RPA@r²SCAN gives rhombohedral Na2SiSO6 (R3, no. 146) a formation energy per atom of -1.88 eV per atom.
r²SCAN gives Ga2Al3N5 (I4/mmm) (+2.4% shear strain between [110] and [001]) (remark: without LO-TO splitting) a highest phonon wavenumber at q = 0 (without LO–TO splitting) of 800 cm-1.
PBEsol+D3(BJ) gives tetragonal Cs2K2Mg4SbAs3 (I4mm, no. 107) (+1.5% biaxial strain in the (001) plane, other dimensions held) a calculated VBM–CBM gap of 1.14 eV.
PBEsol gives monoclinic RbAlTe2 (C2/c, no. 15) a harmonic mean of the directional hole effective masses of 0.664 m_0.